Computed values

a-InZnO (In:Zn = 5:1), O atom (bonded to 4 In; 2.95 Å from the defect) at interstitial H (charge -1; as a hydroxyl; nearest metals Zn at 2.5 Å, In at 2.6 Å, In at 2.6 Å, In at 2.7 Å and In at 3.1 Å) | HSE06 on r²SCAN geometries (remark: such values missed their lab check; a learned potential made the glass; it may ionize in a larger cell; metals trap two of the electrons, and in HSE06 such forms are almost never as stable as charge +1; includes a lasting rearrangement of the glass) | NQCC C_Q for ¹⁷O: 3.06 MHz
reaction Al(CH3)2Cl* → Al(CH3)2* + Cl* on Al-terminated θ-CuAl2(001) precovered with 1.1 iPr-amd per nm², 1.83 nm² cell, iPr-amd: N,N'-diisopropylacetamidinate | rev-vdW-DF2 (remark: this method missed its lab check on clean surfaces' barriers) | activation barrier relative to the adsorbed reactant: 0.24 eV | ETS relative to the gas-phase reactant: -1.12 eV
the reaction CH3OH* → CH3O* + H* on Ir(111) precovered with 9.7 O per nm², 1.03 nm² cell | harmonic transition-state theory on optB88-vdW//rev-vdW-DF2 (remark: the same calculation in rev-vdW-DF2 missed its lab check on clean surfaces' barriers; the layer rearranges into a higher form than its reference, and a lower one may exist; the barrier may be too high, as the path starts above the reactants' lowest state; the search may have missed a lower arrangement of the layer) | 200 °C forward rate constant, log10(k/s⁻¹): -0.9 | 300 °C forward rate constant, log10(k/s⁻¹): 1.4 | 400 °C forward rate constant, log10(k/s⁻¹): 3.0 | log10 of the reverse rate coefficient in s⁻¹ per surface site at 300 °C, for unit coverages of the reacting species: 9.8
reaction Ru(PhEt)(chd)(g) + 7 N2H4(g) → Ru(s) + 14 HCN(g) + 16 H2(g), PhEt: ethylbenzene, chd: 1,3-cyclohexadiene | RPBE//rev-vdW-DF2 (remark: this method missed its lab check, putting depositions too far uphill) | ZPE-uncorrected reaction energy (electronic energies only): 13.85 eV | free energy change of the reaction at 200 °C, 1 bar of each gas: -5.51 eV | free energy change of the reaction at 300 °C, 1 bar of each gas: -8.62 eV | free energy change of the reaction at 400 °C, 1 bar of each gas: -11.78 eV